First-principles data

r²SCAN+rVV10 predicts that monoclinic Bi9Te13 (bismuth telluride) (Cm) has a shear modulus of 7 GPa and a Young's modulus of 17 GPa.

r2SCAN gives rhombohedral Sr3Pd3AlH12 (strontium palladium aluminum hydride) (R-3m) a shear modulus of 31 GPa and a Young's modulus of 81 GPa.

r2SCAN predicts that Ba2GaHfO5F (I4mm) has a shear modulus of 80 GPa and a Young's modulus of 202 GPa.

r2SCAN predicts that Li12O4ICl3 (Im-3m) has a shear modulus of 39 GPa and a Young's modulus of 94 GPa.

r2SCAN gives hexagonal CaSmHf3N5 (calcium samarium hafnium nitride) (P63mc) a shear modulus of 134 GPa and a Young's modulus of 329 GPa.

r2SCAN gives Ba4CuZn3Si19 (R3c) a shear modulus of 46 GPa and a Young's modulus of 116 GPa.

r²SCAN+rVV10 predicts that orthorhombic KMg2BiTe (potassium magnesium bismuth telluride) (Pnma) has a shear modulus of 15 GPa and a Young's modulus of 37 GPa.

r2SCAN gives BaTi3O7 (C2/c) a shear modulus of 59 GPa and a Young's modulus of 153 GPa.

r2SCAN predicts that monoclinic Ti4PtAuC3 (titanium platinum gold carbide) (P21/m) has a shear modulus of 102 GPa and a Young's modulus of 262 GPa.

r2SCAN predicts that tetragonal Na3LiMg2Zn2F12 (I41/acd) has a shear modulus of 23 GPa and a Young's modulus of 60 GPa.

r2SCAN predicts that rhombohedral CaTa2N2 (calcium tantalum nitride) (R-3m) has a shear modulus of 153 GPa and a Young's modulus of 372 GPa.

r²SCAN+rVV10 predicts that cubic LiGa3Te5 (lithium gallium telluride) (P213) has a shear modulus of 19 GPa and a Young's modulus of 48 GPa.